We ran PBEsol on the (11-20) facet of CuCo (P-6m2) (slab thickness = 4.9 Å) and found that its mean distance to the nearest neighbour is 2.350 Å, its distance between the film's outermost nuclei is 3.634 Å and its shortest distance between two atoms is 2.301 Å.

We ran PBEsol on the (010) facet of ZnCdBe2Te3Se (Cm) (slab thickness = 8.2 Å) and found that its mean distance to the nearest neighbour is 2.371 Å, its distance between the film's outermost nuclei is 6.766 Å and its shortest distance between two atoms is 2.148 Å.

When the (100) facet of ferroelectric orthorhombic HfO2 (slab thickness = 7.8 Å) is calculated with PBEsol, the mean distance to the nearest neighbour is 1.994 Å, the distance between the film's outermost nuclei is 7.298 Å and the shortest distance between two atoms is 1.963 Å.

We ran LDA on the (100) facet of rock-salt GeTe (slab thickness = 18.0 Å) (remark: doubtful: the cells may differ in a second way, such as a distortion that only some of them made, so their differences needn't come from the stated change) and found that its mean distance to the nearest neighbour is 2.771 Å, its distance between the film's outermost nuclei is 14.67 Å and its shortest distance between two atoms is 2.732 Å.

When the (110) facet of Al2NiRu (P4/mmm) (slab thickness = 8.4 Å) is calculated with PBEsol, the mean distance to the nearest neighbour is 2.478 Å, the distance between the film's outermost nuclei is 6.310 Å and the shortest distance between two atoms is 2.413 Å.

When the (101) surface of CuO (P42/mmc) (5.1 Å film) is calculated with PBE, the mean distance to the nearest neighbour is 1.860 Å, the distance between the film's outermost nuclei is 3.595 Å and the shortest distance between two atoms is 1.834 Å.

When the (111) facet of Na2O (Fm-3m) (slab thickness = 19.2 Å) is calculated with PBEsol, the mean distance to the nearest neighbour is 2.395 Å, the distance between the film's outermost nuclei is 17.59 Å and the shortest distance between two atoms is 2.394 Å.

When the (010) facet of Ga2InP2As (Imm2) (slab thickness = 6.0 Å) is calculated with PBEsol, the mean distance to the nearest neighbour is 2.419 Å, the distance between the film's outermost nuclei is 4.599 Å and the shortest distance between two atoms is 2.354 Å.